Computed values

formula  space group  method  bulk modulus [GPa]
InGeSe  R-3m  r2SCAN+rVV10  35